First-principles data

## ordered Sn0.125Si0.875C (Pm, monoclinic)
PBE results
reciprocal of the direction-averaged inverse hole effective mass: 0.671 m₀
Hill-averaged shear modulus GH: 162.6 GPa
polycrystalline Young's modulus (Hill): 383.0 GPa
Hill-averaged Poisson ratio: 0.178
Vickers hardness predicted by an empirical model: 24.55 GPa

## aurous sulfate (Au2SO4) (Fddd, orthorhombic)
LDA results
remark: doubtful
reciprocal of the direction-averaged inverse hole effective mass: 1.208 m₀

## ordered AlAs0.75Sb0.25 (Cm, monoclinic), under biaxial strain of +1.5% in the (010) plane
LDA results
reciprocal of the direction-averaged inverse hole effective mass: 0.221 m₀
strain-induced change in total energy: 4.758 meV/atom
mean in-plane stress σ∥ (positive = tensile): 2.111 GPa

## lanthanum scandium oxide (LaScO3) (C2/m, monoclinic)
PW91 results
reciprocal of the direction-averaged inverse hole effective mass: 1.681 m₀

## TiGeO4 (Pmmm), +2% uniaxial strain along [100]
PW91 results
reciprocal of the direction-averaged inverse hole effective mass: 1.694 m₀

## ordered BiSbS1.5TeSe0.5, two-dimensional structure
PBEsol results
reciprocal of the direction-averaged inverse hole effective mass: 0.297 m₀

## Al1 B7 N8 (Fmm2, orthorhombic)
GFN1-xTB (tight binding) results
remark: doubtful: it relaxed to a cell whose proportions differ from the given one's by over 8%
reciprocal of the direction-averaged inverse hole effective mass: 1.026 m₀

## Al2 As1 O8 P1 (P222, orthorhombic)
optB88-vdW results
remark: doubtful
reciprocal of the direction-averaged inverse hole effective mass: 4.553 m₀

## ordered WS1.5Se0.5 (P3m1, trigonal), uniaxially strained by +3% along [11-20]
GLLB-SC results
reciprocal of the direction-averaged inverse hole effective mass: 0.656 m₀

## In1 O7 Sc1 Si2 (C2, monoclinic), under biaxial strain of +2% in the (010) plane
r²SCAN+rVV10 results
remark: doubtful
reciprocal of the direction-averaged inverse hole effective mass: 2.325 m₀

## thortveitite-type indium digermanate
rSCAN results
reciprocal of the direction-averaged inverse hole effective mass: 1.413 m₀

## 2H-carborundum (P63mc, hexagonal), (10-10) in-plane biaxial strain of +1.6%, no out-of-plane cell relaxation
PBE+D3 results
reciprocal of the direction-averaged inverse hole effective mass: 0.660 m₀
strain-induced change in total energy: 9.124 meV/atom
mean in-plane stress σ∥ (positive = tensile): 8.586 GPa
lab value: SiC (6H, P63mc): hole mass 1 m_e (p-type, Hall measurements)

## ordered Sr0.5Ca0.5TiO3 (Cmcm, orthorhombic), (001) in-plane biaxial strain of +2%, no out-of-plane cell relaxation
PBEsol results
remark: doubtful
reciprocal of the direction-averaged inverse hole effective mass: 1.677 m₀

## LiAlO2 (P41212), -1.6% biaxial strain in the (001) plane
PBEsol results
reciprocal of the direction-averaged inverse hole effective mass: 2.436 m₀
strain-induced change in total energy: 2.661 meV/atom
mean in-plane stress σ∥ (positive = tensile): -2.278 GPa

## BaSnP2O8 (C2/m), +0.8% uniaxial strain along [001]
LDA results
remark: doubtful
reciprocal of the direction-averaged inverse hole effective mass: 2.323 m₀

## ordered W0.5Mo0.5S1.75Se0.25 (P3m1, trigonal), under biaxial strain of -1% in the (0001) plane
PBE+D3(BJ) results
reciprocal of the direction-averaged inverse hole effective mass: 0.925 m₀
strain-induced change in total energy: 3.386 meV/atom
mean in-plane stress σ∥ (positive = tensile): -2.954 GPa

## ordered W0.75Mo0.25Se1.5Te0.5 (P3m1, trigonal), under biaxial strain of +0.75% in the (0001) plane
rev-vdW-DF2 results
reciprocal of the direction-averaged inverse hole effective mass: 0.883 m₀

## Lu2S3 (R-3c)
TPSS results
remark: doubtful: the result may have an error that comes from the set-up or the analysis
reciprocal of the direction-averaged inverse hole effective mass: 0.464 m₀

## Al2PAs (R3m)
revPBE+D3(BJ) results
reciprocal of the direction-averaged inverse hole effective mass: 0.296 m₀
Hill-averaged shear modulus GH: 46.19 GPa
polycrystalline Young's modulus (Hill): 117.2 GPa
C11: 155.7 GPa
C12: 53.79 GPa

## aluminum orthoniobate (AlNbO4) (P-4m2, tetragonal)
PBE results
remark: doubtful
reciprocal of the direction-averaged inverse hole effective mass: 1.046 m₀

## NaLiTaNbO6 (R3), +1.5% biaxial strain in the (0001) plane
vdW-DF-cx results
reciprocal of the direction-averaged inverse hole effective mass: 2.676 m₀
strain-induced change in total energy: 3.567 meV/atom
mean in-plane stress σ∥ (positive = tensile): 3.249 GPa

## ordered MgGe0.5Si0.5O3 (R3, rhombohedral), under biaxial strain of +1% in the (0001) plane
r2SCAN results
reciprocal of the direction-averaged inverse hole effective mass: 2.422 m₀

## Al2O3 (R3m), +1.2% uniaxial strain along [0001]
GLLB-SC results
reciprocal of the direction-averaged inverse hole effective mass: 0.930 m₀

## ScSn2TaO6 (Amm2)
TPSS results
reciprocal of the direction-averaged inverse hole effective mass: 0.558 m₀